Simulation summary

crystal, symmetry, system, theory, result
ordered In0.2Al0.8Sb, #8, -, PET-OMat-S (machine-learned potential), lowest q = 0 optical phonon frequency ν_opt (minus sign if imaginary) 42.61 cm^-1
cesium tetrabromopalladate(II), #123, -, PBEsol, lowest q = 0 optical phonon frequency ν_opt (minus sign if imaginary) 51.47 cm^-1; mean high-frequency relative permittivity 3.003; direction-averaged n(0) 1.733
AIS, #166, -, PBE, lowest q = 0 optical phonon frequency ν_opt (minus sign if imaginary) 55.90 cm^-1
Al3P2As, #156, "[0001] axis strained by +1.5%, remaining dimensions unchanged", LDA, lowest q = 0 optical phonon frequency ν_opt (minus sign if imaginary) 80.02 cm^-1
SnGeC12, R3m, -, PET-OMat-S (machine-learned potential), lowest q = 0 optical phonon frequency ν_opt (minus sign if imaginary) 41.47 cm^-1
L12 Ir3Zr, -, -, PET-OMat-S (machine-learned potential), lowest q = 0 optical phonon frequency ν_opt (minus sign if imaginary) 131.1 cm^-1
rutile stannic oxide, -, (001)-plane biaxial strain: -1%, rigid-ion Morse (force field), lowest q = 0 optical phonon frequency ν_opt (minus sign if imaginary) 160.8 cm^-1
palladium(II) fluoride, #136, same cell size and shape as CoF2, MACE-MPA-0 (machine-learned potential), lowest q = 0 optical phonon frequency ν_opt (minus sign if imaginary) -116.6 cm^-1
VBiCs2O4, #5, -, PET-OMat-S+D3(BJ) (machine-learned potential), lowest q = 0 optical phonon frequency ν_opt (minus sign if imaginary) 50.77 cm^-1
Ba3BPO3, #194, (0001)-plane biaxial strain: +1%, PBEsol, lowest q = 0 optical phonon frequency ν_opt (minus sign if imaginary) 45.21 cm^-1; mean high-frequency relative permittivity 5.255; direction-averaged n(0) 2.292
B2NP, #160, -, PBEsol, lowest q = 0 optical phonon frequency ν_opt (minus sign if imaginary) 289.8 cm^-1
ordered W0.5Mo0.5Se2, #187, (0001)-plane biaxial strain: +3%, GFN1-xTB (tight binding), lowest q = 0 optical phonon frequency ν_opt (minus sign if imaginary) 17.07 cm^-1